Simulation summary

r²SCAN with semicore states run on amorphous InGaZnO4 quenched at 3 K/ps, 24 In atoms, quenched, defect-free, sample ID 8 (remark: such values missed their lab check, which had only other elements; a learned potential made the glass) finished: average absolute nuclear quadrupole coupling constant C_Q of ¹¹⁵In across all sites = 247 MHz, average absolute ¹¹⁵In NQCC (C_Q) across the 9 sites bonded to 5 O atoms = 251 MHz, average absolute ¹¹⁵In NQCC (C_Q) across the 15 sites bonded to 6 O atoms = 244 MHz